crystal; symmetry; system; method; remark; result
Rh2Cd5; Pbam; neutral Rh vacancy, 28-atom cell, Rh-rich; r²SCAN; -; formation energy 0.95 eV
SrHN; Cmcm; (001) surface, 13.6 Å film; PBEsol; -; ionization potential 2.65 eV
Cs2RbTiF6; I4/m, No. 87; substitutional S on the F site (S_F) (6-fold site), substituted fraction x = 1/18; PBEsol; -; "density of states within about 0.4 eV of the Fermi level 0.460 states/eV per atom; spin polarisation near the Fermi level 73.83 %; net spin moment of the cell 2 μB; largest spin moment on one atom 0.660 μB"
TiSnS4(010) slab; P21/c, No. 14; thickness t = 9.2 Å; PBEsol; -; surface energy -0.11 J/m²
TiSn2PtSe8; P2/m; neutral Pt-on-Se antisite (next to 2 Sn and 1 Ti), 24-atom cell; r2SCAN+rVV10; -; density of states within about 0.4 eV of the Fermi level 0.156 states/eV per atom
ZrV2Ga4; I4/mmm, No. 139; substitutional Ta on the Zr site (Ta_Zr), substituted fraction x = 1/4; r2SCAN+SOC; doubtful: it includes the strain energy of another functional's geometry; substitution energy 1.60 eV
In2GaAl5N8; Cm, No. 8; neutral Ga interstitial (Ga_i), 32-site supercell; r²SCAN; doubtful: the moment doesn't fit the electron count, so bands are partly filled on this k-mesh; "net spin moment of the cell 0.778 μB; largest spin moment on one atom 0.063 μB"
Ag2AlTe3; Cc, No. 9; -; AM05; -; density of states within about 0.4 eV of the Fermi level 0.463 states/eV per atom
Sr9In3O2; P-3m1; Ba substituting for Sr (12-fold site), 1 in 18; AM05; doubtful: it includes the strain energy of another functional's geometry; substitution energy 0.07 eV
V5Al4; I4/mmm, No. 139; substitutional Ti on the vanadium site (Ti_V) (next to 6 Al and 6 V), substituted fraction x = 1/15; PBEsol; -; density of states within about 0.4 eV of the Fermi level 0.720 states/eV per atom
Mg2Au3Bi; P4/mmm; (101) surface, 6.3 Å film; r²SCAN; -; "mean distance to the nearest neighbour 2.752 Å; distance between the film's outermost nuclei 5.107 Å; shortest distance between two atoms 2.672 Å"
Sn3ZnO4; Amm2, No. 38; substitutional Sb on the Zn site (Sb_Zn) (site 1 of 2), substituted fraction x = 1/4; rVV10; -; substitution energy 0.46 eV